First-principles data

DFT-r2SCAN gives TiTcN2 in Pmmn a shear modulus G of 169 GPa and a Young's modulus of elasticity of 433 GPa.
DFT-r2SCAN gives V3Pd5 in Pbam a shear modulus G of 70 GPa and a Young's modulus of elasticity of 186 GPa.